Calculated properties

Compound; Space group; measured; Theory; Elastic Debye temperature [K]
zinc silicate; No. 121; Zn2SiO4 (willemite, R-3): Debye temperature 815 K (298 K, calorimetric, effective value from heat capacity at room temperature); BEEF-vdW; 431.3
Na3AgAl2B2S8; C2; -; MACE-MPA-0 (machine-learned potential); 342.7
BaCaIrGa; No. 160; -; PBEsol; 126.7
Pb3S2Se; No. 11; -; PBEsol; 221.9
Ba2SO; No. 115; -; AM05; 108.1
AuInSTe; Cm; -; PBEsol; 119.1
Ca2BiSb; R3m; -; PBEsol; 175.0
Sc3Se; No. 63; -; r2SCAN; 385.7
SrPdIn4; Cmcm; -; PBEsol; 218.8
PdAu3In; No. 63; -; PBEsol; 192.2
BaZnSe2; No. 62; -; PBEsol; 199.6
Pb4Sn4Se2Te5S; No. 12; -; PET-OMAD-S (machine-learned potential); 191.5
SbNO; No. 9; -; PBEsol; 181.7
HfZrMo2O10; No. 2; -; CHGNet 0.3.0+D3(BJ) (machine-learned potential); 290.8
Au9Sn; C2/m; -; PBEsol; 126.8
HgGeSe; No. 156; -; PBEsol; 144.6
Ba4Pd4Li3AgZn4; No. 160; -; PET-OMat-S (machine-learned potential); 173.1
MgHgPbSiP4; No. 82; -; PET-OMAD-S+D3(BJ) (machine-learned potential); 262.0
InAl2AsSb2; No. 44; -; PET-OMat-S (machine-learned potential); 260.4
Fe6Co2Pt; No. 71; -; PET-OMat-S (machine-learned potential); 403.6
MgRh2Si; No. 63; -; PBEsol; 424.1
Ca2Ir2Al3; No. 12; -; PBEsol; 319.6
Cd3Zn2TeSe4; No. 8; -; HSE06; 209.7
Al5P3As2; No. 5; -; PET-MAD-S 1.6 (machine-learned potential); 463.4